r²SCAN gives ordered Na0.5Li0.5Br (space group Pmc21) a cell volume per atom of 30 Å3/atom.
phonons alone in r2SCAN, at 300 K predicts that Zr2GeTe2 (space group R-3m) has a r2SCAN electron mean free path at 300 K of 12.1 nm.
GW (G0W0@r2SCAN) predicts that sodium cyanate (NaOCN) (space group R3m) has a theoretical energy gap of 8.3 eV.
Boltzmann equation in PET-MAD, on a structure that the potential relaxed and DFT didn't predicts that α-bismuth orthotantalate (temperature: 300) has a MLIP-BTE fraction of phonon thermal conductivity arising from intermode tunneling at 300 K of 15 %, a τ_4ph⁻¹/τ_tot⁻¹ for heat-carrying phonons at T = 300 K (machine-learned potential, Boltzmann equation) of 6 % and a MLIP-BTE mean free path Λ_50 at 50% thermal conductivity accumulation at 300 K of 8.6 nm.